Simulation summary

r2SCAN+rVV10 predicts that Cs₇In₇Al₂S₁₆ [P1] has a cell volume per atom of 30.2 Å^3/atom.
r2SCAN+rVV10 predicts that Na₂Y₂Cd₃ [I4/mmm] has an E_form of -0.21 eV per atom.
r2SCAN+rVV10 gives the (102) surface of NiRhAl2 [P4/mmm] (no spin) a specific surface energy of 2.08 J/m2.
r²SCAN gives the Pb₅Zr₁₂N₈(0001) surface [P-6m2] a specific surface energy of 0.09 J/m2.
the study of a defect in HSE06 (with r2SCAN's lattice and size correction) gives the H interstitial in lanthanum vanadate [P2₁/c] a HSE06 donor charge transition level below the conduction band minimum of 1.79 eV, a HSE06 ionization energy of the deepest defect level, measured from the nearer band edge of 1.79 eV and a HSE06 formation energy of H_i⁺ at the VBM (H₂ gas reference) of -2.55 eV.
r2SCAN+rVV10 gives CsGe₂SiP₃ [C2/m] a net spin moment of 0.00 μB/atom.
r²SCAN gives Mg₃BeTe₄ [I-42m] a net spin moment of 0.00 μB/atom.
r²SCAN predicts that TaMoO4 [I41md] has a cell volume per atom of 11.9 Å^3/atom.
r2SCAN+rVV10 gives Ca2BiAlO6 [P21/c] a theoretical density of 5.88 g/cc, a decomposition energy ΔE_d (compound minus competing phases) of 7 meV per atom and a cohesive energy of 5.36 eV per atom.
r²SCAN gives CsGdF₄ [Pnma] (remark: the magnetic order is undecided) a net spin moment of 1.17 μB/atom.
r²SCAN predicts that the LaNi₈P₂(310) surface [C2/m] has a H₂O adsorption energy (r2SCAN) of -0.88 eV, a NH₃ adsorption energy (r2SCAN) of -0.95 eV and a r2SCAN adsorption energy difference (H₂O minus NH₃) of 0.070 eV.
r2SCAN+rVV10 predicts that SrGaSbO [P6₃mc] has a K_0 of 55 GPa.
r2SCAN+rVV10 gives the (011) surface of Hg10TcSiSe4S8 [P1] (remark: perhaps lowered by a distortion) a specific surface energy of 0.37 J/m2.
r²SCAN gives CsNa₂BO₃ [Pmmn] a K_0 of 54 GPa.
r2SCAN+U+rVV10 gives MgCo2Al6O12 [I41/amd] a cell volume per atom of 9.4 Å^3/atom.
r2SCAN+rVV10 predicts that Li₃ThSnAs₃ [R-3m] has a net spin moment of 0.00 μB/atom.
HSE06 gives Rb₂HgSe [Fm-3m] a calculated E_g^dir of 2.78 eV and a calculated band gap including spin-orbit coupling of 2.49 eV.
G₀W₀@r2SCAN (with r2SCAN's spin-orbit coupling added) gives In₃AsSe₃ [Pmn2₁] a calculated G0W0+SOC direct band gap of 1.22 eV and a smallest vertical gap minus band gap by single-shot GW including spin-orbit effects of 0.02 eV.
HSE06 gives scheelite-type BaMoO4 [I41/a] a calculated E_g^dir of 5.59 eV. Experiment gives it an optical gap of 4.5 eV (scheelite, powder, ball-milled 5 h at 500 rpm, crystallite size 24 nm, UV-Vis absorption).
GGA-PBEsol gives Nb2WRe5N12 [P321] a net spin moment of 0.14 μB/atom.
r2SCAN, against HSE06's band edges gives the H interstitial in CuHg₂BS₄ [I-4] a ΔE_form(H_i, q = +1) at the VBM of 0.49 eV.
evGW0 predicts that Pb₈Cr₇OsO₃₂ [P1] has a calculated E_gap of 1.74 eV.
an optimally tuned hybrid (PBE-based, with a spin-orbit correction) gives K₆PdPt(HSO₃)₂(SO₃)₂Cl₄ [P1] a calculated difference between the minimum direct gap and the fundamental gap with the optimally tuned hybrid functional of 0.02 eV.
r2SCAN+rVV10 predicts that polonium monosulfide [Cccm] has a net spin moment of 0.00 μB/atom.
r2SCAN+U predicts that iron dititanate [Cmcm] has an E_form of -2.86 eV per atom.
r²SCAN gives scandium oxyorthosilicate [Pnnm] a shear modulus G of 57 GPa and a Young's modulus E of 148 GPa.
r2SCAN+rVV10 gives KNb₇Bi₂ [P4/nmm] a net spin moment of 0.00 μB/atom.
r²SCAN predicts that Ta₂VIr₂PtAl₂Sb [I-4m2] has a cell volume per atom of 18.3 Å^3/atom.
r2SCAN+rVV10 predicts that InGa₅Se₄S₂ [Cm] has a K_0 of 28 GPa.
HSE06 gives PrAl₃C₃ [P-6m2] (remark: 4f levels left out) a calculated E_gap of 0.55 eV.
r²SCAN gives Sr₅EuYAl(BO₃)₆ [P1] (remark: the magnetic order is undecided) a net spin moment of 0.22 μB/atom.
r2SCAN+U gives Ni₂TiSi₂O₈ [P2₁/c] a cell volume per atom of 10.8 Å^3/atom.